{"formula": "Ru(0001) surface with a 1/4 ML p(2×2) oxygen adlayer in hcp hollow sites", "case": "surface Ru atom (bonded to O and 9 Ru, and to 2 C and Co of the adsorbate; 1.0 Å below the adsorbate-free surface's top heavy atom) beside reacted dicobalt hexacarbonyl tert-butylacetylene (split into C12H9Co2O6 (on O and Ru) and H (on Ru)), 0.57 nm⁻² coverage", "xc": "r2SCAN+rVV10", "remark": "other products may be lower", "bond length Ru-O [Å]": 2.04, "shortest bond length Ru-Ru [Å]": 2.68, "longest bond length Ru-Ru [Å]": 2.83, "shortest bond length Ru-C (to the adsorbate) [Å]": 2.16, "longest bond length Ru-C (to the adsorbate) [Å]": 2.22, "bond length Ru-Co (to the adsorbate) [Å]": 2.66}